Computed values

Formula, Symmetry, Theory, Remark, "Energy of mixing ΔE_mix (reference states: ZrNi2 and ZrIr2, both in space group Fd-3m) [meV/atom]"
Zr2NiIr3, R-3m, mBEEF, doubtful: the cell and its end members may not have kept one structure, -67.81